Simulation summary

At the r²SCAN level, ordered Ba₀.₅Sr₀.₅RuO₃ (Imm2, #44) shows a volume of 12.6 Å³ per atom.

At the MACE-MPA-0 (machine-learned potential) level, GaCu₃S₆ (Cmmm, #65) shows a volume of 18.0 Å³ per atom.